At the transition-state theory on rev-vdW-DF2//r²SCAN+rVV10 level, MoOF4 adsorbed on a full inhibitor layer of acetic acid (bound by AcOH → C2H3O2* + ½ H2; 7.4 per nm²), less one molecule per cell, on bare W(110) slab (1.48 nm² cell) (remark: not checked against measurements; the inhibitors move aside, over an unknown barrier; with estimated vibrations) shows an Arrhenius activation energy of molecular desorption at 400 °C of 0.94 eV, a base-10 logarithm of the rate constant for desorption of the intact molecule in s⁻¹ at 250 °C of 9.4, a base-10 logarithm of the rate constant for desorption of the intact molecule in s⁻¹ at 400 °C of 11.5 and a base-10 logarithm of the rate constant for desorption of the intact molecule in s⁻¹ at 550 °C of 12.7.
At the transition-state theory on r²SCAN+rVV10 level, MoO2Cl2 adsorbed on a full inhibitor layer of 3-hexyne (bound by hexyne + H* → C6H11*; 2.7 per nm²) on a-MoO3 surface (4.1 OH nm⁻²) representing the native oxide of molybdenum (1.46 nm² cell) (remark: not checked against measurements; one patch of a glass that a learned potential made; with estimated vibrations) shows an Arrhenius activation energy of molecular desorption at 400 °C of 0.67 eV, a log10 A (s⁻¹), molecular desorption, 400 °C of 18.1, a base-10 logarithm of the rate constant for desorption of the intact molecule in s⁻¹ at 250 °C of 11.6 and a base-10 logarithm of the rate constant for desorption of the intact molecule in s⁻¹ at 400 °C of 13.0.
At the transition-state theory on rev-vdW-DF2//r²SCAN+rVV10 level, HfI4 adsorbed on bare Cu(111) slab (0.88 nm² cell) (remark: this method missed its lab check on desorption) shows an Arrhenius activation energy of molecular desorption at 250 °C of 2.03 eV, a base-10 logarithm of the rate constant for desorption of the intact molecule in s⁻¹ at 150 °C of -6.8, a base-10 logarithm of the rate constant for desorption of the intact molecule in s⁻¹ at 250 °C of -2.1, a base-10 logarithm of the rate constant for desorption of the intact molecule in s⁻¹ at 350 °C of 1.0 and a base-10 logarithm of the rate constant for desorption of the intact molecule in s⁻¹ at 450 °C of 3.2.
At the transition-state theory on rev-vdW-DF2//r²SCAN+rVV10 level, bis(ethylbenzene)molybdenum adsorbed on bare Ru(0001) slab (1.01 nm² cell) (remark: this method missed its lab check on desorption; a structure isn't fully relaxed; crowded by its periodic images; the adsorbed molecule has a nearly broken bond) shows an Arrhenius activation energy of molecular desorption at 250 °C of 2.89 eV, a base-10 logarithm of the rate constant for desorption of the intact molecule in s⁻¹ at 150 °C of -15.9, a base-10 logarithm of the rate constant for desorption of the intact molecule in s⁻¹ at 250 °C of -9.3, a base-10 logarithm of the rate constant for desorption of the intact molecule in s⁻¹ at 350 °C of -4.8 and a base-10 logarithm of the rate constant for desorption of the intact molecule in s⁻¹ at 450 °C of -1.7.
According to transition-state theory on r²SCAN+rVV10, (ethylcyclopentadienyl)(pyrrolyl)ruthenium adsorbed on hydroxylated (-111) surface of monoclinic ZrO2, with 4.5 bridging OH groups per nm² (1.33 nm² cell) (remark: not checked against measurements) has an Arrhenius activation energy of molecular desorption at 250 °C of 1.55 eV, a log10 A (s⁻¹), molecular desorption, 250 °C of 18.7, a base-10 logarithm of the rate constant for desorption of the intact molecule in s⁻¹ at 150 °C of 0.2, a base-10 logarithm of the rate constant for desorption of the intact molecule in s⁻¹ at 250 °C of 3.8, a base-10 logarithm of the rate constant for desorption of the intact molecule in s⁻¹ at 350 °C of 6.2 and a base-10 logarithm of the rate constant for desorption of the intact molecule in s⁻¹ at 450 °C of 7.9.
At the transition-state theory on optB88-vdW//r²SCAN+rVV10 level, HfCl4 adsorbed on a full inhibitor layer of pyrrole (bound by pyrrole + OH* → C4H4N* + H2O; 3.3 per nm²), less one molecule per cell, on amorphous HfO2 with 6.7 OH per nm² (1.19 nm² cell) (remark: not checked against measurements; one patch of a glass that a learned potential made; with estimated vibrations) shows an Arrhenius activation energy of molecular desorption at 250 °C of 2.13 eV, a base-10 logarithm of the rate constant for desorption of the intact molecule in s⁻¹ at 150 °C of -8.0, a base-10 logarithm of the rate constant for desorption of the intact molecule in s⁻¹ at 250 °C of -3.2 and a base-10 logarithm of the rate constant for desorption of the intact molecule in s⁻¹ at 350 °C of 0.1.
At the transition-state theory on optB88-vdW//r²SCAN+rVV10 level, MoO2Cl2 adsorbed on a full inhibitor layer of benzotriazole (bound by benzotriazole → C6H5N3*; 2.0 per nm²) on bare Mo(110) (1.54 nm² cell) (remark: not checked against measurements; with estimated vibrations) shows an Arrhenius activation energy of molecular desorption at 400 °C of 2.73 eV, a base-10 logarithm of the rate constant for desorption of the intact molecule in s⁻¹ at 250 °C of -8.2, a base-10 logarithm of the rate constant for desorption of the intact molecule in s⁻¹ at 400 °C of -2.3 and a base-10 logarithm of the rate constant for desorption of the intact molecule in s⁻¹ at 550 °C of 1.4.
According to transition-state theory on r²SCAN+rVV10, (1-ethyl-1,4-cyclohexadiene)(ethylbenzene)ruthenium adsorbed on a full inhibitor layer of acetic acid (bound by AcOH → C2H3O2* + ½ H2; 5.6 per nm²), less one molecule per cell, on pristine (100) surface of TiN (1.78 nm² cell) (remark: not checked against measurements; with estimated vibrations) has an Arrhenius activation energy of molecular desorption at 250 °C of 1.04 eV, a log10 A (s⁻¹), molecular desorption, 250 °C of 19.1, a base-10 logarithm of the rate constant for desorption of the intact molecule in s⁻¹ at 150 °C of 6.7, a base-10 logarithm of the rate constant for desorption of the intact molecule in s⁻¹ at 250 °C of 9.1 and a base-10 logarithm of the rate constant for desorption of the intact molecule in s⁻¹ at 350 °C of 10.7.
At the transition-state theory on ωB97M-V//r²SCAN+rVV10 level, diethyl disulfide adsorbed on amorphous SiO2 with 4.1 OH per nm² (1.45 nm² cell) (remark: not checked against measurements; one patch of a glass that a learned potential made; the slab has a lower form) shows an Arrhenius activation energy of molecular desorption at 250 °C of 0.94 eV, a base-10 logarithm of the rate constant for desorption of the intact molecule in s⁻¹ at 150 °C of 5.7, a base-10 logarithm of the rate constant for desorption of the intact molecule in s⁻¹ at 250 °C of 7.9, a base-10 logarithm of the rate constant for desorption of the intact molecule in s⁻¹ at 350 °C of 9.3 and a base-10 logarithm of the rate constant for desorption of the intact molecule in s⁻¹ at 450 °C of 10.3.
At the transition-state theory on optB88-vdW//r²SCAN+rVV10 level, acetic acid adsorbed on amorphous Ta2O5 with 4.7 OH per nm² (1.27 nm² cell) (remark: not checked against measurements; one patch of a glass that a learned potential made; the slab has a lower form) shows an Arrhenius activation energy of molecular desorption at 250 °C of 1.53 eV, a base-10 logarithm of the rate constant for desorption of the intact molecule in s⁻¹ at 150 °C of -0.2, a base-10 logarithm of the rate constant for desorption of the intact molecule in s⁻¹ at 250 °C of 3.3, a base-10 logarithm of the rate constant for desorption of the intact molecule in s⁻¹ at 350 °C of 5.7 and a base-10 logarithm of the rate constant for desorption of the intact molecule in s⁻¹ at 450 °C of 7.4.
According to transition-state theory on ωB97M-V//r²SCAN+rVV10, GeCl4 adsorbed on amorphous Al2O3 with 7.2 OH/nm² (1.11 nm² cell) (remark: not checked against measurements; includes a surface proton's move; one patch of a glass that a learned potential made; the slab has a lower form) has an Arrhenius activation energy of molecular desorption at 250 °C of 0.81 eV, a base-10 logarithm of the rate constant for desorption of the intact molecule in s⁻¹ at 150 °C of 7.4, a base-10 logarithm of the rate constant for desorption of the intact molecule in s⁻¹ at 250 °C of 9.3, a base-10 logarithm of the rate constant for desorption of the intact molecule in s⁻¹ at 350 °C of 10.5 and a base-10 logarithm of the rate constant for desorption of the intact molecule in s⁻¹ at 450 °C of 11.4.
At the transition-state theory on optB88-vdW//r²SCAN+rVV10 level, butyltrihydroxysilane adsorbed on non-crystalline Si3N4 with 4.3 surface NH2 and 4.3 surface NH per square nanometer (1.16 nm² cell) (remark: not checked against measurements; one patch of a glass that a learned potential made; the slab has a lower form) shows an Arrhenius activation energy of molecular desorption at 250 °C of 1.44 eV, a base-10 logarithm of the rate constant for desorption of the intact molecule in s⁻¹ at 150 °C of 3.0, a base-10 logarithm of the rate constant for desorption of the intact molecule in s⁻¹ at 250 °C of 6.3, a base-10 logarithm of the rate constant for desorption of the intact molecule in s⁻¹ at 350 °C of 8.5 and a base-10 logarithm of the rate constant for desorption of the intact molecule in s⁻¹ at 450 °C of 10.1.
According to transition-state theory on rev-vdW-DF2//r²SCAN+rVV10, H2O adsorbed on a full inhibitor layer of ethanol (bound by EtOH + OH* → C2H5O* + H2O; 4.1 per nm²) on amorphous TiO2 with 4.1 OH/nm² (1.46 nm² cell) (remark: r2SCAN+rVV10 missed its lab check on layers' densities and losses; one patch of a glass that a learned potential made) has an Arrhenius activation energy of molecular desorption at 250 °C of 0.61 eV, a base-10 logarithm of the rate constant for desorption of the intact molecule in s⁻¹ at 150 °C of 9.4, a base-10 logarithm of the rate constant for desorption of the intact molecule in s⁻¹ at 250 °C of 10.8, a base-10 logarithm of the rate constant for desorption of the intact molecule in s⁻¹ at 350 °C of 11.7 and a base-10 logarithm of the rate constant for desorption of the intact molecule in s⁻¹ at 450 °C of 12.4.
At the transition-state theory on optB88-vdW//r²SCAN+rVV10 level, MoOCl4 adsorbed on SiC (4H polytype, (0001) surface, one OH bound to each top Si) (0.98 nm² cell) (remark: not checked against measurements; an electron probably moves on adsorption; on the hexagonally stacked one of this polytype's two terraces) shows an Arrhenius activation energy of molecular desorption at 250 °C of 0.58 eV, a base-10 logarithm of the rate constant for desorption of the intact molecule in s⁻¹ at 150 °C of 9.8, a base-10 logarithm of the rate constant for desorption of the intact molecule in s⁻¹ at 250 °C of 11.1, a base-10 logarithm of the rate constant for desorption of the intact molecule in s⁻¹ at 350 °C of 12.0 and a base-10 logarithm of the rate constant for desorption of the intact molecule in s⁻¹ at 450 °C of 12.6.